Computed values

monoclinic (P21/c) Hf0.5Zr0.5O2 with Zn on 3.12% of the cation sites and compensating vacancies on 1.56% of the O sites, clamped to the polar phase's (001) plane at 0% biaxial strain, in its own lowest orientation, one quasi-random Zr16Hf15ZnO63 cell by r2SCAN+rVV10 -> mean net Bader charge of Zn 1.37 e, mean net Bader charge of Hf 2.72 e, mean net Bader charge of Zr 2.68 e, mean net Bader charge of O -1.35 e
wurtzite ZnO with 50% Mg on the cation sublattice, (0001) film, -3% biaxial strain, one Zn₂₄Mg₂₄O₄₈ SQS by r2SCAN+rVV10 -> mean net Bader charge of Zn 1.27 e, mean net Bader charge of Mg 1.73 e, mean net Bader charge of O -1.50 e
ZnO in the B4 (wurtzite) structure, (0001) epitaxial film, in-plane biaxial strain -2% by r2SCAN+rVV10 -> mean net Bader charge of Zn 1.29 e, mean net Bader charge of O -1.29 e